Computed values

crystal; symmetry; case; functional; remark; result
cubic Y₂O₃; -; Y vacancy adjacent to Y-site Si, charge -1, spin 1/2, on the Y site with 6 O at a mean 2.28 Å and the Y site with 6 O at a mean 2.28 Å, about C1 symmetry, nucleus: Y with 6 O at 2.24 to 2.35 Å, 5.32 Å from the atom with the most spin; HSE; "this charge is never the stable one; the isotropic part lacks core polarization"; "yttrium-89 principal hyperfine coupling closest to zero -0.47 MHz; ⁸⁹Y principal hyperfine coupling constant (intermediate in magnitude) -0.47 MHz; yttrium-89 principal hyperfine coupling of greatest magnitude -0.99 MHz"
TiC; Fm-3m; dissolved Y, rich limits set by the pure elements or spontaneous vacancies, ignoring other compounds; PBEsol on r2SCAN geometries; "the same calculation in r2SCAN missed its lab check; this route is in doubt"; "equilibrium activation energy Q for diffusion via Ti vacancies in the Ti-rich limit, measured from its lowest-energy site 9.24 eV; activation energy for Ti-vacancy-mediated diffusion at equilibrium under C-rich conditions, referenced to the most stable site 8.57 eV"
zircon-type HfSiO₄; -; O vacancy adjacent to Hf-site Ti, charge +1, spin 1/2, about Cs symmetry, nucleus: O with 1 Si at 1.62 Å, 1 Hf at 2.09 Å and 1 Ti at 2.16 Å, 2.16 Å from the atom with the most spin, mean of 2 alike; r2SCAN on HSE06 geometries; -; ∫(ρ↑ − ρ↓) dV over the atom's Voronoi cell 0.007 electrons
amorphous In-Ga oxide (In:Ga = 2:1); -; "O atom (bonded to 4 In; 2.60 Å from the defect) at an O vacancy holding two H (charge +2; as one H on metal and a hydroxyl; the missing O was bonded to 4 In; nearest metals In at 2.1 Å, In at 2.2 Å, In at 2.5 Å, In at 2.6 Å and Ga at 3.6 Å)"; r²SCAN; "not checked against measurements; a learned potential made the glass; without the cell's charged background, about 0.2 eV higher per unit of positive charge; with the core hole its sign may differ"; "O 1s binding energy shift without final-state effects, relative to the O average in the defect-free film -0.04 eV; change in the atom's initial-state O 1s binding energy on introducing the defect 0.23 eV"
amorphous In-Ga-Zn oxide (In:Ga:Zn = 4:1:1); -; "In atom (with a share of the trapped electrons; neighbours O at 2.19, 2.22, 2.38 and 2.50 Å; nearest metal Ga at 2.70 Å; 1.72 Å from the defect) at an O vacancy holding one H (charge -1; as H on metal; the missing O was bonded to 2 In, 1 Ga and 1 Zn; nearest metals In at 1.7 Å, Ga at 1.8 Å, Zn at 2.3 Å, In at 2.5 Å and Zn at 3.8 Å)"; LAK ΔSCF on r2SCAN geometries; "not checked against measurements; a learned potential made the glass; metals trap two of the electrons, and in HSE06 such forms are almost never as stable as charge +1; without the cell's charged background, about 0.2 eV higher per unit of positive charge"; ΔBE(In 3d) relative to the In mean in the defect-free film 0.27 eV
reaction AlH(EtCp)* → AlH* + (EtCp)* on Al-terminated Ni2Al3(10-11); -; -; rev-vdW-DF2; -; "dTS(Al-C), breaking bond 2.40 angstrom; abs(ν_imag) at the TS, rigid slab 65 1/cm; Q_ads^TS (Bader, net) -1.16 e; zero-point energy correction to the forward activation energy -0.11 eV"
reaction HfCp2* → Hf(cyclo[CCHCHCHCH])(Cp)* + H* on Hf/N-terminated HfN(100); -; -; harmonic transition-state theory on r2SCAN+rVV10//rev-vdW-DF2; the same calculation in rev-vdW-DF2 missed its lab check on barriers; "log10(kf/s⁻¹) at 200 °C 6.2; log10(kf/s⁻¹) at 300 °C 7.4; log10(kf/s⁻¹) at 400 °C 8.2; lg(k_rev/s⁻¹) at 300 °C, site-normalised, unit coverages -2.1"
monoclinic HfO₂; P2₁/c, #14; interstitial Rh atom, charge 0, spin 1/2, about C1 symmetry, nucleus: O with 3 Hf at 2.09 to 2.15 Å and 1 Rh at 2.17 Å, 2.17 Å from the atom with the most spin; HSE; this charge is never the stable one; "¹⁷O principal hyperfine coupling constant (smallest in magnitude) -23.1 MHz; intermediate-magnitude principal value of the ¹⁷O hyperfine tensor -23.3 MHz; ¹⁷O A-tensor eigenvalue of largest magnitude -50.1 MHz; core-polarization contribution to the ¹⁷O isotropic hyperfine coupling constant 6.59 MHz"
gas-phase dissociative ionization e⁻ + Hf(allyl)(NMe2)3 → Hf(allyl)(NMe2)2 + NMe2⁺ (rearranged) + 2 e⁻; -; -; ωB97M-V//ωB97X-D3(BJ); not checked against measurements; 0 K thermochemical threshold energy 9.35 eV
hydroxylated monoclinic ZrO2(-111), with 2.3 terminal OH, 2.3 bridging OH and 2.3 H2O per nm²; -; "C atom (in C9H24HfN3; bonded to 3 H and N; one of 3 alike) of the adsorbed product of the step O-H* + Hf(NEtMe)4 → O-Hf(NEtMe)3* + HNEtMe, coverage 0.75 per nm²"; HSE06 ΔSCF on r2SCAN+rVV10 geometries; "its lab check passed, but had no case like this; the product may have lower forms"; binding energy Eb of the carbon 1s level with respect to the vacuum level of the surface without adsorbates (calibrated to one measured line) 290.09 eV
Ga-Zn-O in the amorphous phase (Ga:Zn at. ratio 1:5); -; "O atom (neighbours Zn at 1.93 Å (which has 4 O), Zn at 1.94 Å (4 O), Zn at 1.96 Å (4 O), Zn at 2.06 Å (5 O); 3.55 Å from the defect) at an O vacancy (charge 0; the missing O was bonded to 4 Zn; nearest metals Zn at 1.5 Å, Zn at 1.6 Å, Zn at 2.3 Å, Zn at 2.4 Å and Zn at 3.6 Å), broadened by 1 eV, energy scale aligned to the experimental peak of ZnO"; LAK with a full core hole on r2SCAN geometries; "not checked against measurements; a learned potential made the glass"; "O K-edge absorption cross section at the 1st of 4 peaks 0.86 Mb; O K-edge absorption cross section at the 2nd of 4 peaks 0.90 Mb; O K-edge absorption cross section at the 3rd of 4 peaks 0.88 Mb; O K-edge NEXAFS peak height (absolute cross section, 4th of 4 peaks) 0.41 Mb"
Si(100)-(2×1) fully covered by NH₂–Si–Si–H dimers, all oriented the same way within the row; -; etch step (*Si)2(*SiH)Si(NH2) + HF(g) + HF(g) → (*Si)(*SiH)SiF(NH2) + *SiH + HF(g) (HF breaking the Si-Si back bond, with a second HF as the proton's relay), 1.18 nm² surface cell; r2SCAN+rVV10; -; "final-state length of the newly formed Si–F bond 1.63 angstrom; final-state length of the newly formed Si–H bond 1.48 angstrom"
Al(CH3CH(CH2)CH3)3Cl adsorbed on Al/Ru-terminated RuAl(110); -; -; rev-vdW-DF2; this method missed its lab check; formation energy referenced to solid Al and gas-phase CH₄, HCl and H₂ 4.63 eV
SiO₂(101) (α-cristobalite, 4.9 single silanols/nm²); -; band of the antisymmetric Sn-O stretch of OH bonded to Sn (one mode per cell) at the reacting site before the step Sn-O-H* + HfCl4 → Sn-O-HfCl3* + HCl (earlier: SnCl4 binds at O-H and loses Cl as HCl, then H2O replaces the grafted group's Cl with OH, releasing HCl (three times)), cell area 1.6 nm²; r2SCAN+rVV10; not checked against measurements; out-of-plane IR intensity per cell 2.6 km/mol
amorphous InGaZnO4; -; "Ga atom (bonded to 4 O; 3.11 Å from the defect) at interstitial H (charge -1; as H on metal; nearest metals In at 1.8 Å, In at 2.2 Å, Zn at 2.4 Å, Ga at 3.1 Å and Ga at 3.3 Å)"; LAK on r2SCAN geometries; "such values missed their lab check; a learned potential made the glass; usually not the lowest form at this charge; includes a lasting rearrangement of the glass"; ⁷¹Ga quadrupolar coupling constant C_Q -18.0 MHz
Hf-O bond breaking by OH⁻(aq) in HfO₂ modeled as a Hf(OH)₃-OHf(OH)₃ cluster; -; extra explicit H2O: 4, etchant: 1 mol/L, reaction type: hydrolysis; ωB97M-V/C-PCM//B3LYP-D4; "this method missed its lab check; the change with temperature is unreliable; the metal has fewer neighbors than in many solids, so may react far more easily than its film; the metal may hold too few waters; ωB97M-V's barriers on metals are below measured ones; forms with a further bridge, which can be much lower, were left out"; per-bond log10 TST rate (rate in s⁻¹) for 1 M etchant at T = 80 °C 4.8